DFT results

Q: What does DFT (PBE) give for HgTiO₃ (R-3c)?
A: The calculated direct gap Eg^dir is 1.39 eV.